Calculated properties

Experiment gives Cu2HgSnS4 (I-42m) a density of 5.56 g/cm³ (tetragonal, directly measured, not X-ray). We ran DFT (r2SCAN) on the copper mercury tin sulfide Cu2HgSnS4 (I-42m) and found that its modulus of elasticity in shear is 24.6 GPa, its Young modulus is 66.1 GPa, its lateral contraction ratio ν is 0.35, its density is 5.59 g/cm3, its B is 71.1 GPa and its universal anisotropy factor A_U is 0.91.
We ran DFT (r2SCAN) on intermetallic V5Mo4Ru (P4/mmm) and found that its Bader volume averaged over V sites is 10.4 Å³, its Bader volume averaged over Mo sites is 17.6 Å³ and its Bader volume averaged over Ru sites is 18.5 Å³.
When Sr2Ni3PtSb4 (P-4m2) is calculated with DFT (r2SCAN), the imaginary part of the interband dielectric function at 3 eV is 8.2 and the imaginary part of the interband dielectric function at 5 eV is 8.0.
When Mo2TeS3 (P3m1) is calculated with r²SCAN+rVV10, the compression modulus is 54 GPa.
When Bi2Te2Cl (C2/m) is calculated with r²SCAN+rVV10, the heat of formation is -0.4 eV/atom.
When the 57Fe Mössbauer spectrum of CsFeAlH6 (P312) is calculated with DFT (r2SCAN), the Fe IS vs. α-Fe is 0.08 mm/s, the quadrupole splitting (QS) at the Fe site is 0.53 mm/s, the EFG tensor eigenvalue V_zz for Fe is 3.21 ×10²¹ V/m² and the EFG asymmetry parameter η at the Fe site is 0.00.
Measurements on AgMnO4 (P21/c) find a density of 4.49 g/cm³ (monoclinic). We ran DFT (r2SCAN) on the silver manganese oxide AgMnO4 (P21/c) and found that its modulus of elasticity in shear is 12.4 GPa, its Young modulus is 33.3 GPa, its lateral contraction ratio ν is 0.34, its density is 4.66 g/cm3, its B is 33.0 GPa and its universal anisotropy factor A_U is 1.5.
When Sc4SbTe2Se (P2/m) is calculated with DFT (r2SCAN), the number of electrons in occupied 5s states per Te atom is 1.7, the DOS-weighted average of E − E_F over occupied Te 5s states is -12.59 eV, the number of electrons in occupied 5p states per Te atom is 4.7, the DOS-weighted average of E − E_F over occupied Te 5p states is -4.19 eV, the number of electrons in occupied 4p states per Se atom is 4.7 and the DOS-weighted average of E − E_F over occupied Se 4p states is -5.31 eV.